## Y₃Ru₂Ni (P4/mmm, no. 123), +2% (110) biaxial strain
r2SCAN meta-GGA results
cell parameter a: 3.407 Å
unit-cell edge length c: 10.25 Å
density: 7.367 g/cm³
mean nearest-neighbor separation: 2.897 Å
shortest bond length from Y to its first coordination sphere: 2.877 Å
longest center-to-vertex distance in the Y coordination polyhedron: 3.023 Å

## Mg₆IrRh₂Cu₃ (C2/m, no. 12)
r2SCAN meta-GGA results
cell parameter a: 8.756 Å
unit-cell edge length b: 6.191 Å
unit-cell edge length c: 6.846 Å
density: 6.852 g/cm³
mean nearest-neighbor separation: 2.673 Å
conventional-cell β: 106.4 degrees

## NH4Br (Imm2)
r2SCAN meta-GGA results
remark: doubtful: two programs disagree under PBEsol
cell parameter a: 4.995 Å
unit-cell edge length b: 6.798 Å
unit-cell edge length c: 4.724 Å
mean distance d_avg of the 4 nearest atoms from the Br site: 2.451 Å

## Pt₅Au (P2/m, no. 10)
DFT (PBEsol) results
cell parameter a: 3.956 Å
unit-cell edge length b: 3.909 Å
unit-cell edge length c: 6.267 Å
density: 21.15 g/cm³
mean nearest-neighbor separation: 2.766 Å
mean separation ⟨d⟩ between gold and its 12 closest neighbors: 2.796 Å

## CaGeTe₂ (R3̄m, no. 166)
r2SCAN meta-GGA results
cell parameter a: 4.371 Å
unit-cell edge length c: 21.71 Å
density: 5.102 g/cm³
mean nearest-neighbor separation: 3.072 Å
shortest bond length from Ca to its first coordination sphere: 3.176 Å
longest center-to-vertex distance in the Ca coordination polyhedron: 3.176 Å

## TaPt₅ (Cmmm, no. 65)
r2SCAN meta-GGA results
cell parameter a: 3.932 Å
unit-cell edge length b: 11.83 Å
unit-cell edge length c: 4.009 Å
density: 20.59 g/cm³
mean nearest-neighbor separation: 2.738 Å
shortest bond length from Ta to its first coordination sphere: 2.717 Å

## In₂AlGaSe₄ (P1, no. 1)
DFT (PBEsol) results
cell parameter a: 6.165 Å
unit-cell edge length b: 6.279 Å
unit-cell edge length c: 6.842 Å
density: 5.172 g/cm³
mean nearest-neighbor separation: 2.566 Å

## InAl₂N₃ (P3m1, no. 156), pressurized to 4.5 GPa
r2SCAN meta-GGA results
cell parameter a: 3.199 Å
unit-cell edge length c: 7.970 Å
density: 4.955 g/cm³
mean nearest-neighbor separation: 1.904 Å
shortest bond length from Al to its first coordination sphere: 1.839 Å
longest center-to-vertex distance in the Al coordination polyhedron: 1.941 Å

## Cu₂Ga₂SeSTe₂ (C2, no. 5)
r2SCAN meta-GGA results
cell parameter a: 12.72 Å
unit-cell edge length b: 5.780 Å
unit-cell edge length c: 5.740 Å
density: 5.562 g/cm³
mean nearest-neighbor separation: 2.397 Å
conventional-cell β: 116.5 degrees

## O (Cmcm, no. 63)
r²SCAN+D3(BJ) results
remark: doubtful
cell parameter a: 7.498 Å
unit-cell edge length b: 4.110 Å
mean nearest-neighbor separation: 1.204 Å
shortest bond length from O to its first coordination sphere: 1.204 Å
longest center-to-vertex distance in the O coordination polyhedron: 1.204 Å

## IrIn6 (P4/mmm), at 4 GPa
r2SCAN meta-GGA results
cell parameter a: 4.525 Å
unit-cell edge length c: 7.763 Å
density: 9.203 g/cm³
mean nearest-neighbor separation: 2.866 Å
shortest bond length from In to its first coordination sphere: 2.732 Å
longest center-to-vertex distance in the In coordination polyhedron: 3.263 Å

## Fr₅CuO₂Te (P4/mmm, no. 123), -2% (110) biaxial strain
HSE06 hybrid DFT results
cell parameter a: 6.111 Å
unit-cell edge length c: 9.525 Å
density: 6.252 g/cm³
mean nearest-neighbor separation: 2.742 Å
shortest bond length from Cu to its first coordination sphere: 1.792 Å
longest center-to-vertex distance in the Cu coordination polyhedron: 1.792 Å

## CsRbCd₂P₂ (P4mm, no. 99), +1.6% (001) biaxial strain
HSE06 hybrid DFT results
cell parameter a: 4.613 Å
unit-cell edge length c: 8.376 Å
density: 4.705 g/cm³
mean nearest-neighbor separation: 3.015 Å
shortest bond length from P to its first coordination sphere: 2.743 Å
longest center-to-vertex distance in the P coordination polyhedron: 2.756 Å

## Co₃Ge (Pm3̄m, no. 221)
DFT (PBEsol) results
cell parameter a: 3.502 Å
density: 9.644 g/cm³
mean nearest-neighbor separation: 2.476 Å
mean separation ⟨d⟩ between cobalt and its 12 closest neighbors: 2.476 Å

## Zr₂C (R3̄m, no. 166)
r2SCAN meta-GGA results
cell parameter a: 3.339 Å
unit-cell edge length c: 16.16 Å
density: 6.208 g/cm³
mean nearest-neighbor separation: 2.299 Å

## Sr2Bi2O7 (Imma)
r2SCAN meta-GGA results
cell parameter a: 7.813 Å
unit-cell edge length b: 10.81 Å
unit-cell edge length c: 7.893 Å
density: 7.026 g/cm³
mean nearest-neighbor separation: 2.154 Å

## Mn₂FeNi (Pmm2, no. 25), pressurized to 4 GPa
r2SCAN meta-GGA results
cell parameter a: 2.441 Å
unit-cell edge length b: 3.876 Å
unit-cell edge length c: 4.264 Å
density: 9.236 g/cm³
mean nearest-neighbor separation: 2.390 Å
shortest bond length from Ni to its first coordination sphere: 2.394 Å

## Hf₃CO₂ (Immm, no. 71)
r2SCAN meta-GGA results
cell parameter a: 3.179 Å
unit-cell edge length b: 4.502 Å
density: 13.25 g/cm³
mean nearest-neighbor separation: 2.227 Å
shortest bond length from O to its first coordination sphere: 2.272 Å

## In5GaSb6 (C222)
r2SCAN meta-GGA results
cell parameter a: 6.486 Å
unit-cell edge length b: 19.44 Å
unit-cell edge length c: 6.487 Å
density: 5.581 g/cm³
mean nearest-neighbor separation: 2.770 Å

## MgZnO2 (P-6m2), at 2 GPa
r2SCAN meta-GGA results
cell parameter a: 3.457 Å
unit-cell edge length c: 4.256 Å
density: 4.587 g/cm³
mean nearest-neighbor separation: 1.996 Å
shortest bond length from O to its first coordination sphere: 1.996 Å
longest center-to-vertex distance in the O coordination polyhedron: 2.128 Å

## Cd5Hg2S6Se (Imm2), +1% uniaxial strain along [100]
HSE06 hybrid DFT results
cell parameter a: 4.238 Å
unit-cell edge length b: 4.198 Å
unit-cell edge length c: 41.20 Å
density: 5.595 g/cm³
mean nearest-neighbor separation: 2.564 Å
shortest bond length from Se to its first coordination sphere: 2.641 Å

## CuPt-ordered InAlP2 (R3m), -3% biaxial strain in the (0001) plane
r2SCAN meta-GGA results
cell parameter a: 3.897 Å
unit-cell edge length c: 20.06 Å
density: 3.848 g/cm³
mean nearest-neighbor separation: 2.386 Å
shortest bond length from P to its first coordination sphere: 2.347 Å
longest center-to-vertex distance in the P coordination polyhedron: 2.545 Å

## TaMoAs₂ (Imm2, no. 44), +2% (100) biaxial strain
r2SCAN meta-GGA results
cell parameter a: 3.323 Å
unit-cell edge length b: 3.497 Å
unit-cell edge length c: 11.81 Å
density: 10.32 g/cm³
mean nearest-neighbor separation: 2.595 Å
shortest bond length from As to its first coordination sphere: 2.580 Å

## RuGe2 (C2/m), -0.5% uniaxial strain along [100]
r2SCAN meta-GGA results
cell parameter a: 8.954 Å
unit-cell edge length b: 3.095 Å
unit-cell edge length c: 7.678 Å
density: 8.782 g/cm³
mean nearest-neighbor separation: 2.485 Å
shortest bond length from Ge to its first coordination sphere: 2.405 Å